{"compound": "reaction Cu(hfac)2(g) → Cu(s) + 11/2 C(s) + 5/2 CF4(g) + 2 CO2(g) + 2 HF(g)", "system": "hfac: hexafluoroacetylacetonate", "method": "r2SCAN+rVV10//rev-vdW-DF2", "remark": "this method missed its lab check, putting depositions too far uphill", "ΔE_elec of reaction [eV]": -4.57, "reaction free energy at 200 °C with each gas at 1 bar [eV]": -8.49, "reaction free energy at 300 °C with each gas at 1 bar [eV]": -9.24, "reaction free energy at 400 °C with each gas at 1 bar [eV]": -9.98}
{"compound": "Si adatom on Ag(100)", "method": "r2SCAN+rVV10", "remark": "this method missed its lab check on barriers", "ΔE_hop, easy direction [eV]": 0.919, "E_a (exchange mechanism, adatom with surface atom) [eV]": 0.447}
{"compound": "amorphous oxide with a metal composition of In:Ga:Zn = 2:1:1", "system": "O atom (bonded to 3 In and 1 Ga; 2.55 Å from the defect) at an O vacancy holding one H (charge -1; as H on metal; the missing O was bonded to 1 In, 2 Ga and 1 Zn; nearest metals Ga at 1.6 Å, Ga at 1.6 Å, Zn at 2.1 Å, In at 2.1 Å and In at 3.7 Å)", "method": "LAK on r2SCAN geometries", "remark": "such values missed their lab check; a learned potential made the glass; it may ionize in a larger cell; metals trap two of the electrons, and in HSE06 such forms are almost never as stable as charge +1", "NQCC C_Q for ¹⁷O [MHz]": -1.83}
{"compound": "amorphous-phase Ga₂O₃", "system": "Ga atom (bonded to 5 O; 3.91 Å from the defect) at an O vacancy (charge 0; the missing O was bonded to 4 Ga; nearest metals Ga at 2.0 Å, Ga at 2.1 Å, Ga at 2.3 Å, Ga at 2.3 Å and Ga at 3.1 Å)", "method": "LAK on r2SCAN geometries", "remark": "such values missed their lab check; a learned potential made the glass", "⁷¹Ga C_Q [MHz]": -23.4}